Task: estimate the rev-vdW-DF2 result for P substituting for Se (site 2 of 3) in Zr2SSe3 [P3m1] (1 in 12).
Answer: a-axis lattice constant 3.734 Å, length of lattice vector c 11.97 Å, doped-site bond distance d_avg, averaged over the 3 nearest neighbours 2.568 Å and relative change in volume per atom -1.740 %

Q: What does DFT (PBE) give for a (11-20)-oriented trigonal Mg4S2SeTe surface [No. 156] (8.4 Å slab)?
A: The VBM depth below vacuum is 5.88 eV.

Task: estimate the AM05 result for a (110)-oriented L10 FeNi surface (8.7 Å slab).
Answer: surface energy per unit area 3.00 J/m^2

Q: What does HSE06@PBE give for a sheet of Ga6Se3Te2S (remark: doubtful)?
A: The electron affinity is 3.18 eV.